{"formula": "CuGeO2", "sg": "C2/m", "case": "at 3 GPa", "xc": "DFT (LDA)", "DOS within ~0.2 eV of EF [states/eV per atom]": 0.423}